Computed values

trigonal PtNiBa2O6 (No. 156) by mBEEF => formation energy -1.89 eV per atom
monoclinic Bi2Sb2Se3Te3 (No. 6) by SG4 => formation energy -0.01 eV per atom